Computed values

Li2AgCl3 [Fdd2]
functional: r2SCAN meta-GGA
atomic volume: 22.3 A^3/atom

Ta3PdAg [I4mm, #107]
functional: r2SCAN meta-GGA
position of the reflectivity dip: 470 nm
reflectivity at the dip wavelength: 51 %

Co2MnFe3(PO4)6 [R3, #146]
functional: HSE06 hybrid DFT
largest magnitude of the magnetisation integrated over one Fe-centred atomic sphere: 4.03 μ_B
largest magnitude of the magnetisation integrated over one Co-centred atomic sphere: 3.16 μ_B
largest magnitude of the magnetisation integrated over one Mn-centred atomic sphere: 2.54 μ_B

ScSnO2F [P4mm, #99]
functional: r2SCAN meta-GGA
energy separation between the two highest valence bands: 2.36 eV

ScMn2BC [Cmcm]
functional: r2SCAN meta-GGA
highest spin moment in any atom-centred sphere: 1.55 μ_B
energy change from the most favourable altermagnetic order to the most favourable competing order: -57 meV per magnetic atom

SrTeSe2 [Pmn21, #31]
functional: r2SCAN+rVV10 shifted to the HSE06 gap
long-wavelength refractive index: 3.07
high-frequency dielectric constant ε_∞: 9.42
refractive index at 589 nm: 4.27
Δn(λ → ∞): 1.143
birefringence at 589 nm: 2.706
direct absorption edge (α = 1 μm⁻¹): 1.77 eV

Sr2Ca [Cmcm, #63]
functional: r2SCAN meta-GGA
d_NN(Sr–Ca): 4.09 Å

Ra2Po3 [P-1, #2]
functional: r2SCAN+rVV10
electron density-of-states effective mass: 0.57 mₑ
conduction band effective density of states N_c at room temperature: 1.1e+19 cm^-3
spacing of the two lowest CBs: 1.11 eV
hole eff. mass: 0.60 mₑ
hole density-of-states effective mass: 1.3 mₑ
valence-band effective DOS at room temperature: 3.8e+19 cm^-3

CuMnWO6 [P42nm, #102]
functional: r2SCAN meta-GGA
mean atomic spin moment of copper including its induced spin density: 0.96 μ_B
mean atomic spin moment of manganese including its induced spin density: 2.91 μ_B

CsNaNbF6 [P-31c, #163]
functional: r2SCAN meta-GGA
ΔH_f: -3.22 eV atom⁻¹

LiMnRuO6 [C2]
functional: r2SCAN meta-GGA
abs(C_Q) for Mn: 5.28 MHz
max. NQR freq. (Mn): 1.51 MHz
ruthenium electric field gradient (V_zz): 8.05 ×10²¹ V/m²
quadrupole asymmetry parameter for ruthenium: 0.92
abs(C_Q) for Ru: 89.6 MHz
max. NQR freq. (Ru): 24.0 MHz

HfZr2Ir2CuAl3 [Amm2, #38]
functional: r2SCAN meta-GGA
Hf-5d N(E_F) per eV per Hf atom: 0.28
Zr-4d N(E_F) per eV per Zr atom: 0.34
Ir-5d N(E_F) per eV per Ir atom: 0.33
Cu-3d N(E_F) per eV per Cu atom: 0.042
Al-3p N(E_F) per eV per Al atom: 0.13

K4Zn2SnGe [Amm2, #38]
functional: r2SCAN meta-GGA
modulus of rigidity (G): 8.8 GPa
Young's modulus E: 22.6 GPa
Poisson's ratio: 0.28
crystal density: 2.98 g/cm3
hydrostatic bulk modulus: 17.0 GPa
universal anisotropy factor A_U: 2.2

ScOF [Fddd, #70]
functional: r2SCAN meta-GGA
ΔH_f: -4.04 eV atom⁻¹

ZrIrPdSn [F-43m, #216]
functional: r2SCAN meta-GGA
theoretical E_gap with SO coupling: 0.00 eV

NaYCl4 [P2/c]
functional: r2SCAN+SOC
valence-band spin splitting Δ_v: 0.00 meV
spin-splitting coefficient α_VB: 0.00 eV Å
conduction-band spin splitting Δ_c: 0.00 meV
spin-splitting coefficient α for conduction electrons: 0.00 eV Å

Zn8O2(BO3)3(OH)3 [R32, #155]
functional: r2SCAN meta-GGA
ΔH_f: -1.79 eV atom⁻¹

TiTa5W6 [Immm, #71]
functional: r2SCAN meta-GGA
stiffness coefficient c11: 337 GPa
stiffness coefficient c12: 194 GPa
stiffness coefficient c13: 210 GPa
stiffness coefficient c22: 355 GPa
stiffness coefficient c23: 192 GPa
stiffness coefficient c33: 337 GPa

Fr2NaCeBr6 [Fm-3m, #225]
functional: r2SCAN+U
mean net atomic charge of Fr from Bader analysis: 0.89 e
mean net atomic charge of Na from Bader analysis: 0.88 e
mean net atomic charge of Ce from Bader analysis: 1.98 e
mean net atomic charge of Br from Bader analysis: -0.77 e

Mg2Zn3Ga3 [Pmmm, #47]
functional: r2SCAN meta-GGA
stiffness coefficient c44: 21.3 GPa
stiffness coefficient c55: 14.9 GPa
stiffness coefficient c66: 16.7 GPa

MgScTiS4 [Imma, #74]
functional: r2SCAN meta-GGA
Sc 3d electron count per atom (filled states): 1.6
Ti 3d electron count per atom (filled states): 2.6
centre of gravity of the occupied Ti 3d states with respect to the Fermi energy: -2.72 eV
S 3p electron count per atom (filled states): 5.0
centre of gravity of the occupied S 3p states with respect to the Fermi energy: -3.65 eV

Sr2CoN [P4/mmm, #123]
functional: r2SCAN meta-GGA
mean atomic spin moment of cobalt including its induced spin density: 0.98 μ_B

CrFe2GaC [P4/mmm, #123]
functional: r2SCAN meta-GGA
bare plasma frequency ω_pl: 2.71 eV
√⟨v_F²⟩: 2.30 ×10⁵ m/s
λ × ρ_0: 16.8 ×10⁻¹⁶ Ω m²
ω_p,min: 2.64 eV
maximum plasma energy ħω_p: 2.85 eV
electrical resistivity times electron mean free path (ρ·λ) for transport along the best axis: 14.5 ×10⁻¹⁶ Ω m²

CdGaWO5 [C2/c]
functional: HSE06 hybrid DFT
theoretical minimum direct band gap: 1.65 eV

BiAmO2Cl2 [P4mm, #99]
functional: HSE06 hybrid DFT
theoretical minimum direct band gap: 2.72 eV

FeV2(PO4)3 [P-1, #2]
functional: r2SCAN+U
⟨V_Bader⟩(Fe): 11.1 Å^3
⟨V_Bader⟩(V): 7.3 Å^3
⟨V_Bader⟩(P): 2.8 Å^3
⟨V_Bader⟩(O): 15.0 Å^3

TiPd2 [Immm]
functional: r2SCAN meta-GGA
stiffness coefficient c44: 82.2 GPa
stiffness coefficient c55: 63.2 GPa
stiffness coefficient c66: 102 GPa

C6H14N4S2 [P-1, #2]
functional: r2SCAN+rVV10
stiffness coefficient c44: 6.1 GPa
stiffness coefficient c55: 5.5 GPa
stiffness coefficient c66: 7.8 GPa
stiffness coefficient c14: -0.2 GPa
stiffness coefficient c15: -0.7 GPa
stiffness coefficient c16: 3.7 GPa

Ti2V2Ir [I4/mmm, #139]
functional: r2SCAN meta-GGA
CIELAB lightness L*: 80
a* coordinate in CIELAB color space: 0.00
b* value: 4
chroma C*: 4

HfPtGa2 [Cmcm, #63]
functional: r2SCAN meta-GGA
density of states at the Fermi energy including spin-orbit interaction: 0.30 per eV per atom

Pd2AgGa6 [C2/m, #12]
functional: r2SCAN meta-GGA
interband contribution to ε_2 at 0.5 eV: 36
interband contribution to ε_2 at 0.75 eV: 29
interband contribution to ε_2 at 1 eV: 34
interband contribution to ε_2 at 1.25 eV: 38
interband contribution to ε_2 at 1.5 eV: 33
interband contribution to ε_2 at 2 eV: 28

Fr2MnSe2 [Ibam, #72]
functional: r2SCAN+rVV10
m_h* (∥ c): 2.9 mₑ
m_h* (∥ a): 8.7 mₑ
effective mass of holes in the b direction: 36 mₑ